Computed values

r²SCAN run on FrZnF4 (I4/mcm) finished: net spin moment = 0.00 μB/atom
r²SCAN+rVV10 run on TcBr4 (Pbca) finished: Vzz(Tc) = 2.77 ×10²¹ V/m², η of the EFG at Tc = 0.24, magnitude of CQ(Tc) = 8.65 MHz, highest pure quadrupole resonance frequency of technetium = 1.43 MHz
r²SCAN run on U4C2N (R-3m) finished: DOS(EF) (with SOC) = 1.32 per eV per atom
r²SCAN run on LaIr2GaSi (I4mm) finished: reflectance dip wavelength = 480 nm, reflectivity at the dip = 41 %